Simulation summary

When Ba3In2As3P [Cm, monoclinic] is calculated with r2SCAN, the computed band gap is 0.22 eV.